Simulation summary

1. orpiment (arsenic trisulfide), p-type transport: HSE06 + SOC absolute Seebeck coefficient S(T = 900 K) at doping level N = 1e+18 cm⁻³ 721 uV/K, absolute Seebeck coefficient S(T = 900 K) at doping level N = 1e+19 cm⁻³ 522 uV/K, absolute Seebeck coefficient S(T = 900 K) at doping level N = 1e+20 cm⁻³ 326 uV/K, absolute Seebeck coefficient S(T = 900 K) at doping level N = 1e+21 cm⁻³ 145 uV/K
2. KAl2(PO4)2F·4H2O (Pba2), electrons: HSE06 + SOC absolute Seebeck coefficient S(T = 900 K) at doping level N = 1e+18 cm⁻³ -560 uV/K, absolute Seebeck coefficient S(T = 900 K) at doping level N = 1e+19 cm⁻³ -363 uV/K, absolute Seebeck coefficient S(T = 900 K) at doping level N = 1e+20 cm⁻³ -178 uV/K
3. ordered Mg$_{0.5}$Cd$_{0.5}$Te (P-4m2), mobile electrons: r²SCAN + SOC absolute Seebeck coefficient S(T = 900 K) at doping level N = 1e+18 cm⁻³ -412 uV/K, absolute Seebeck coefficient S(T = 900 K) at doping level N = 1e+19 cm⁻³ -225 uV/K, absolute Seebeck coefficient S(T = 900 K) at doping level N = 1e+20 cm⁻³ -106 uV/K
4. AuSiP (R3m), p-type transport: HSE06 + SOC absolute Seebeck coefficient S(T = 900 K) at doping level N = 1e+18 cm⁻³ 817 uV/K, absolute Seebeck coefficient S(T = 900 K) at doping level N = 1e+19 cm⁻³ 634 uV/K, absolute Seebeck coefficient S(T = 900 K) at doping level N = 1e+20 cm⁻³ 436 uV/K, absolute Seebeck coefficient S(T = 900 K) at doping level N = 1e+21 cm⁻³ 238 uV/K
5. NaLiS (P4/nmm), mobile electrons: HSE06 + SOC absolute Seebeck coefficient S(T = 900 K) at doping level N = 1e+18 cm⁻³ -494 uV/K, absolute Seebeck coefficient S(T = 900 K) at doping level N = 1e+19 cm⁻³ -299 uV/K, absolute Seebeck coefficient S(T = 900 K) at doping level N = 1e+20 cm⁻³ -128 uV/K
6. Mg$_{2}$P$_{2}$Se$_{6}$ (R-3), p-type transport: HSE06 + SOC absolute Seebeck coefficient S(T = 900 K) at doping level N = 1e+18 cm⁻³ 728 uV/K, absolute Seebeck coefficient S(T = 900 K) at doping level N = 1e+19 cm⁻³ 530 uV/K, absolute Seebeck coefficient S(T = 900 K) at doping level N = 1e+20 cm⁻³ 332 uV/K, absolute Seebeck coefficient S(T = 900 K) at doping level N = 1e+21 cm⁻³ 143 uV/K
7. Y2RhSbO7 (Imma), electrons: r²SCAN + SOC absolute Seebeck coefficient S(T = 900 K) at doping level N = 1e+18 cm⁻³ -687 uV/K, absolute Seebeck coefficient S(T = 900 K) at doping level N = 1e+19 cm⁻³ -492 uV/K, absolute Seebeck coefficient S(T = 900 K) at doping level N = 1e+20 cm⁻³ -301 uV/K, absolute Seebeck coefficient S(T = 900 K) at doping level N = 1e+21 cm⁻³ -141 uV/K
8. CuNbO3 (P21/c), holes: HSE06 + SOC absolute Seebeck coefficient S(T = 900 K) at doping level N = 1e+18 cm⁻³ 820 uV/K, absolute Seebeck coefficient S(T = 900 K) at doping level N = 1e+19 cm⁻³ 622 uV/K, absolute Seebeck coefficient S(T = 900 K) at doping level N = 1e+20 cm⁻³ 424 uV/K, absolute Seebeck coefficient S(T = 900 K) at doping level N = 1e+21 cm⁻³ 226 uV/K
9. Cu$_{2}$InGaSe$_{4}$ (I-4), mobile electrons: HSE06 + SOC absolute Seebeck coefficient S(T = 900 K) at doping level N = 1e+18 cm⁻³ -357 uV/K, absolute Seebeck coefficient S(T = 900 K) at doping level N = 1e+19 cm⁻³ -177 uV/K, absolute Seebeck coefficient S(T = 900 K) at doping level N = 1e+20 cm⁻³ -63 uV/K
10. lanthanum aluminum germanide (LaAlGe) (I4$_{1}$md), p-type transport: HSE06 + SOC absolute Seebeck coefficient S(T = 900 K) at doping level N = 1e+18 cm⁻³ 7 uV/K, absolute Seebeck coefficient S(T = 900 K) at doping level N = 1e+19 cm⁻³ 8 uV/K, absolute Seebeck coefficient S(T = 900 K) at doping level N = 1e+20 cm⁻³ 24 uV/K, absolute Seebeck coefficient S(T = 900 K) at doping level N = 1e+21 cm⁻³ 72 uV/K
11. BiInAl2S6 (C2/c), holes: HSE06 + SOC absolute Seebeck coefficient S(T = 900 K) at doping level N = 1e+18 cm⁻³ 656 uV/K, absolute Seebeck coefficient S(T = 900 K) at doping level N = 1e+19 cm⁻³ 458 uV/K, absolute Seebeck coefficient S(T = 900 K) at doping level N = 1e+20 cm⁻³ 264 uV/K, absolute Seebeck coefficient S(T = 900 K) at doping level N = 1e+21 cm⁻³ 93 uV/K
12. YZnGe (P63/mmc), electrons: r²SCAN + SOC (remark: The undoped crystal's own electrons and holes change the coefficient by 10 μV/K or more up to 10²¹ per cm³ at 300 K, up to 10²¹ at 600 K and up to 10²¹ at 900 K, and the second set's often at heavier doping and lower temperature too. Those values hang on the overlap, and on giving electrons and holes the same relaxation time. r2SCAN can close a real gap. HSE06 gives these bands no gap) absolute Seebeck coefficient S(T = 900 K) at doping level N = 1e+18 cm⁻³ -17 uV/K, absolute Seebeck coefficient S(T = 900 K) at doping level N = 1e+19 cm⁻³ -17 uV/K, absolute Seebeck coefficient S(T = 900 K) at doping level N = 1e+20 cm⁻³ -17 uV/K, absolute Seebeck coefficient S(T = 900 K) at doping level N = 1e+21 cm⁻³ -15 uV/K